{"compound": "Zn2SiSe4(112) surface", "space_group": "#82", "method": "r2SCAN", "surface energy [J/m2]": 0.52}